Compound	Symmetry	Method	Remark	Energy of mixing from HfZrO4 and HfZrS4 in the Cmmm structure [meV/atom]
orthorhombic HfZrSO3	#38	DFT-PBE	doubtful: the cell and its end members may not have kept one structure	88.09